DFT results

Formula & System & Theory & Remark & Activation barrier (from the adsorbed state) [eV] & Reverse barrier (from the adsorbed products) [eV] & Overall barrier (largest rise from any state to a later one, desorption included) [eV] \\
\hline
a-SiO2 with an areal fluorine density of 4.1×10¹⁴ cm⁻² & etch step (*O)SiF3 + Cl(g) → *O• + SiClF3(g) (Cl• breaking the last Si-O back bond, from the Si side; once the site has reacted with 1 HF), initial Si site coordination: 3 F at 1.56/1.56/1.57 Å + 1 O at 1.60 Å, A_cell = 1.45 nm² & HSE06-D3(BJ)//r2SCAN+rVV10 & this method missed its lab check on barriers; one patch of a glass that a learned potential made; one site of one small amorphous model; semilocal DFT tends to lower or remove radicals' barriers; the surface is metastable, as it has a lower form & 1.16 & 0.06 & 1.51 \\